{"formula": "sodium thioarsenite (Na3AsS3)", "sg": "P213", "xc": "DFT (r2SCAN)", "remark": "without LO-TO splitting", "highest phonon wavenumber at q = 0 (without LO–TO splitting) [1/cm]": 374}
{"formula": "Mg2O6SiTi", "sg": "R-3", "xc": "hybrid DFT (HSE06)", "remark": "without LO-TO splitting", "highest phonon wavenumber at q = 0 (without LO–TO splitting) [1/cm]": 875}
{"formula": "Al2As2Cs2O7", "sg": "Imm2", "xc": "DFT (r2SCAN)", "remark": "without LO-TO splitting", "highest phonon wavenumber at q = 0 (without LO–TO splitting) [1/cm]": 941}
{"formula": "F4O4Ti3", "sg": "Cmmm", "xc": "DFT (r2SCAN)", "remark": "without LO-TO splitting", "highest phonon wavenumber at q = 0 (without LO–TO splitting) [1/cm]": 976}
{"formula": "CaBr2O4", "sg": "C2/m", "xc": "DFT (r2SCAN)", "remark": "without LO-TO splitting", "highest phonon wavenumber at q = 0 (without LO–TO splitting) [1/cm]": 696}
{"formula": "KNaO4Te", "sg": "Pmc21", "xc": "DFT (r2SCAN)", "remark": "without LO-TO splitting", "highest phonon wavenumber at q = 0 (without LO–TO splitting) [1/cm]": 794}
{"formula": "GeO4Ti", "sg": "Cmmm", "xc": "DFT (r2SCAN)", "remark": "without LO-TO splitting", "highest phonon wavenumber at q = 0 (without LO–TO splitting) [1/cm]": 826}
{"formula": "KNbMoO6", "sg": "P1", "xc": "DFT (r2SCAN)", "remark": "without LO-TO splitting", "highest phonon wavenumber at q = 0 (without LO–TO splitting) [1/cm]": 957}